Computed values

Q: What does r²SCAN+rVV10 give for KSrAu2Sb2 (P-6m2)?
A: The formation energy is -0.72 eV atom⁻¹.

Task: estimate the r²SCAN+rVV10 result for AuLi4N (R-3m).
Answer: V/N 13.0 Å³/atom

Task: estimate the r²SCAN+rVV10 result for Pb2CaPo3 (P-3m1).
Answer: formation energy -0.74 eV atom⁻¹

Task: estimate the r²SCAN result for KPtZn (P4/nmm).
Answer: formation energy -0.28 eV atom⁻¹